Computed values

Crystal	Symmetry	Functional	Result
Rb3Hg2Br5Cl2	I4/mmm	r2SCAN+rVV10	electrons per atom (filled shells, Rb 4p) 6.0; band centre from the valence band top (filled shells, Rb 4p) -9.97 eV; electrons per atom (filled shells, Hg 5d) 10; band centre from the valence band top (filled shells, Hg 5d) -6.07 eV; electrons per atom (filled shells, Br 4p) 5.6; band centre from the valence band top (filled shells, Br 4p) -1.80 eV
Y6GaAl5	Cmmm	DFT-r2SCAN	electrons per atom (filled shells, Al 3p) 2.1; band centre from the Fermi level (filled shells, Al 3p) -2.28 eV
Ba3Al2As4	Pnma	r2SCAN+rVV10	electrons per atom (filled shells, Ba 5p) 6.0; band centre from the valence band top (filled shells, Ba 5p) -13.32 eV; electrons per atom (filled shells, Al 3p) 1.9; electrons per atom (filled shells, As 4s) 1.6; band centre from the valence band top (filled shells, As 4s) -9.85 eV; electrons per atom (filled shells, As 4p) 4.5
Y2CoNiGe4	Amm2	DFT-r2SCAN	electrons per atom (filled shells, Y 4d) 2.2; band centre from the Fermi level (filled shells, Y 4d) -2.80 eV; electrons per atom (filled shells, Co 3d) 8.0; band centre from the Fermi level (filled shells, Co 3d) -1.68 eV; electrons per atom (filled shells, Ni 3d) 8.9; band centre from the Fermi level (filled shells, Ni 3d) -2.43 eV
NdScSi	I4/mmm	DFT-r2SCAN	electrons per atom (filled shells, Nd 5d) 2.2; band centre from the Fermi level (filled shells, Nd 5d) -1.60 eV; electrons per atom (filled shells, Sc 3d) 1.8; band centre from the Fermi level (filled shells, Sc 3d) -1.50 eV; electrons per atom (filled shells, Si 3p) 3.3; band centre from the Fermi level (filled shells, Si 3p) -2.00 eV
MnPtCuZn	F-43m	DFT-r2SCAN	electrons per atom (filled shells, Zn 3d) 10; band centre from the Fermi level (filled shells, Zn 3d) -7.48 eV
SrCo2Ga	P63/mmc	DFT-r2SCAN	electrons per atom (filled shells, Co 3d) 7.9; band centre from the Fermi level (filled shells, Co 3d) -2.32 eV; electrons per atom (filled shells, Ga 4s) 1.4; band centre from the Fermi level (filled shells, Ga 4s) -7.02 eV; electrons per atom (filled shells, Ga 4p) 3.0; band centre from the Fermi level (filled shells, Ga 4p) -2.73 eV
CsK2TaTe4	I-42m	r2SCAN+rVV10	electrons per atom (filled shells, Te 5s) 1.8; band centre from the valence band top (filled shells, Te 5s) -10.03 eV; electrons per atom (filled shells, Te 5p) 4.8; band centre from the valence band top (filled shells, Te 5p) -1.45 eV
BaV2O5(SeO3)	Pnma	DFT-r2SCAN	electrons per atom (filled shells, O 2p) 4.8; band centre from the valence band top (filled shells, O 2p) -2.19 eV
Cu6AlO8Cl	R-3m	DFT-r2SCAN	electrons per atom (filled shells, O 2p) 5.1; band centre from the Fermi level (filled shells, O 2p) -4.66 eV
LaAuSn	P63mc	DFT-r2SCAN	electrons per atom (filled shells, Sn 5s) 1.4; band centre from the Fermi level (filled shells, Sn 5s) -7.86 eV; electrons per atom (filled shells, Sn 5p) 3.0; band centre from the Fermi level (filled shells, Sn 5p) -2.64 eV
Ba3Mn2ZrO9	P63/mmc	r2SCAN+U	electrons per atom (filled shells, O 2p) 5.1; band centre from the valence band top (filled shells, O 2p) -2.04 eV
DyCoIn5	P4/mmm	DFT-r2SCAN	electrons per atom (filled shells, Dy 5d) 2.5; band centre from the Fermi level (filled shells, Dy 5d) -2.50 eV; electrons per atom (filled shells, Co 3d) 8.0; band centre from the Fermi level (filled shells, Co 3d) -1.36 eV; electrons per atom (filled shells, In 5s) 1.1; band centre from the Fermi level (filled shells, In 5s) -5.90 eV
ZrMnNiSi2	I-4m2	DFT-r2SCAN	electrons per atom (filled shells, Si 3p) 3.1; band centre from the Fermi level (filled shells, Si 3p) -4.06 eV
C13H14Cl2N2O2RuS	P-1	r2SCAN+rVV10	electrons per atom (filled shells, Cl 3p) 5.6; band centre from the valence band top (filled shells, Cl 3p) -1.69 eV
Y2ScAl2	P4/mbm	DFT-r2SCAN	electrons per atom (filled shells, Y 4d) 2.1; band centre from the Fermi level (filled shells, Y 4d) -1.18 eV; electrons per atom (filled shells, Sc 3d) 1.5; band centre from the Fermi level (filled shells, Sc 3d) -0.85 eV; electrons per atom (filled shells, Al 3p) 2.6; band centre from the Fermi level (filled shells, Al 3p) -1.44 eV
Cs3SrHg2F9	P-3m1	DFT-r2SCAN	electrons per atom (filled shells, Cs 5p) 6.0; band centre from the valence band top (filled shells, Cs 5p) -6.03 eV; electrons per atom (filled shells, Hg 5d) 9.9; band centre from the valence band top (filled shells, Hg 5d) -3.94 eV; electrons per atom (filled shells, F 2p) 5.8; band centre from the valence band top (filled shells, F 2p) -2.21 eV
Ca2CuUS5	Cmc21	DFT-r2SCAN	electrons per atom (filled shells, Cu 3d) 9.7; band centre from the valence band top (filled shells, Cu 3d) -1.80 eV; electrons per atom (filled shells, U 6d) 2.7; electrons per atom (filled shells, U 5f) 2.8; band centre from the valence band top (filled shells, U 5f) -1.23 eV; electrons per atom (filled shells, S 3p) 4.8
Ba4CuAu	P21/c	DFT-r2SCAN	electrons per atom (filled shells, Ba 5p) 6.0; band centre from the Fermi level (filled shells, Ba 5p) -14.65 eV; electrons per atom (filled shells, Cu 3d) 9.9; band centre from the Fermi level (filled shells, Cu 3d) -3.01 eV; electrons per atom (filled shells, Au 5d) 9.8; band centre from the Fermi level (filled shells, Au 5d) -4.90 eV
Ba(OH)Br·2H2O	P4/nmm	r2SCAN+rVV10	electrons per atom (filled shells, Br 4p) 5.8; band centre from the valence band top (filled shells, Br 4p) -0.80 eV
Ag2HgOCl2	Cmc21	DFT-r2SCAN	electrons per atom (filled shells, Cl 3p) 5.6; band centre from the valence band top (filled shells, Cl 3p) -2.93 eV
MgZrZn	P4mm	DFT-r2SCAN	electrons per atom (filled shells, Zr 4d) 3.6; band centre from the Fermi level (filled shells, Zr 4d) -1.45 eV; electrons per atom (filled shells, Zn 3d) 9.9; band centre from the Fermi level (filled shells, Zn 3d) -7.28 eV
olivine-type Mn2SiS4	-	DFT-r2SCAN	electrons per atom (filled shells, Mn 3d) 5.3; band centre from the valence band top (filled shells, Mn 3d) -3.02 eV; electrons per atom (filled shells, Si 3p) 2.2; electrons per atom (filled shells, S 3p) 4.9; band centre from the valence band top (filled shells, S 3p) -3.62 eV
C12H13B2N	P-1	r2SCAN+rVV10	electrons per atom (filled shells, N 2p) 2.8; band centre from the valence band top (filled shells, N 2p) -6.38 eV
Y2GeSe	R-3m	r2SCAN+rVV10	electrons per atom (filled shells, Y 4d) 2.0; electrons per atom (filled shells, Ge 4s) 1.4; band centre from the Fermi level (filled shells, Ge 4s) -7.83 eV; electrons per atom (filled shells, Ge 4p) 3.3; band centre from the Fermi level (filled shells, Ge 4p) -1.37 eV; electrons per atom (filled shells, Se 4p) 4.7
La4Au3O4Cl	Amm2	DFT-r2SCAN	electrons per atom (filled shells, O 2p) 4.7; band centre from the valence band top (filled shells, O 2p) -3.12 eV; electrons per atom (filled shells, Cl 3p) 5.5; band centre from the valence band top (filled shells, Cl 3p) -3.64 eV
VCo5Ga2	I4/mmm	DFT-r2SCAN	electrons per atom (filled shells, V 3d) 4.0; band centre from the Fermi level (filled shells, V 3d) -2.55 eV; electrons per atom (filled shells, Co 3d) 7.8; band centre from the Fermi level (filled shells, Co 3d) -2.70 eV; electrons per atom (filled shells, Ga 4s) 1.1; band centre from the Fermi level (filled shells, Ga 4s) -7.78 eV
Zr3Ti3Ge2Si	P-62m	DFT-r2SCAN	electrons per atom (filled shells, Ge 4p) 3.2; band centre from the Fermi level (filled shells, Ge 4p) -2.60 eV; electrons per atom (filled shells, Si 3p) 3.1; band centre from the Fermi level (filled shells, Si 3p) -2.85 eV
Y2ScGe2	P4/mbm	DFT-r2SCAN	electrons per atom (filled shells, Ge 4p) 3.2; band centre from the Fermi level (filled shells, Ge 4p) -2.52 eV
Mg2FeIrO6	R3	r2SCAN+U	electrons per atom (filled shells, Fe 3d) 5.7; band centre from the Fermi level (filled shells, Fe 3d) -6.72 eV; electrons per atom (filled shells, Ir 5d) 6.4; band centre from the Fermi level (filled shells, Ir 5d) -4.59 eV; electrons per atom (filled shells, O 2p) 5.1; band centre from the Fermi level (filled shells, O 2p) -4.02 eV
Zn2MnSbO6	P21/m	r2SCAN+U	electrons per atom (filled shells, Sb 5p) 1.1; band centre from the valence band top (filled shells, Sb 5p) -5.86 eV; electrons per atom (filled shells, O 2p) 5.2; band centre from the valence band top (filled shells, O 2p) -3.58 eV
Ca2ZrO4	Pbam	DFT-r2SCAN	electrons per atom (filled shells, Zr 4d) 1.8; band centre from the valence band top (filled shells, Zr 4d) -2.62 eV; electrons per atom (filled shells, O 2p) 5.2; band centre from the valence band top (filled shells, O 2p) -1.56 eV